Computed values

Within r2SCAN+rVV10//rev-vdW-DF2, Mo(111) slab with a SiCl adsorbate layer (1.2 nm² cell) is found to have a ΔE_f per adsorbate at θ = 0.8 nm⁻² (ref. SiH₄(g), HCl(g), H₂(g)) of -2.91 eV, a ΔE_f per adsorbate at θ = 5.8 nm⁻² (ref. SiH₄(g), HCl(g), H₂(g)) of -3.28 eV, a ΔE_f per adsorbate at θ = 6.7 nm⁻² (ref. SiH₄(g), HCl(g), H₂(g)) of -3.09 eV, a ΔE_f per adsorbate at θ = 7.5 nm⁻² (ref. SiH₄(g), HCl(g), H₂(g)) of -2.96 eV, a ΔE_f per adsorbate at θ = 10.0 nm⁻² (ref. SiH₄(g), HCl(g), H₂(g)) of -2.53 eV and a ΔE_f per adsorbate at θ = 10.8 nm⁻² (ref. SiH₄(g), HCl(g), H₂(g)) of -2.41 eV.

an adlayer of NH on Mo/N-terminated β-Mo2N(001) (1.08 nm² cell) was studied in optB88-vdW//rev-vdW-DF2 (remark: not checked against measurements; at best metastable in rev-vdW-DF2), where its average formation energy per adsorbate with respect to NH₃ and H₂ gases, 14.8 adsorbates/nm² equals 0.31 eV.

Within rev-vdW-DF2, Cu(111) slab with a CN adsorbate layer (0.9 nm² cell) (remark: the surface itself rearranges) is found to have a ΔE_f per adsorbate at θ = 7.8 nm⁻² (ref. CH₄(g), NH₃(g), H₂(g)) of 2.94 eV.

the OH* adlayer on TiSi(210) (Si termination, b < c < a) (0.97 nm² cell) was studied in RPBE//rev-vdW-DF2 (remark: not checked against measurements), where its average formation energy per adsorbate with respect to H₂O and H₂ gases, 1.0 adsorbates/nm² equals -0.65 eV, its average formation energy per adsorbate with respect to H₂O and H₂ gases, 4.1 adsorbates/nm² equals -0.51 eV and its average formation energy per adsorbate with respect to H₂O and H₂ gases, 6.2 adsorbates/nm² equals -0.52 eV.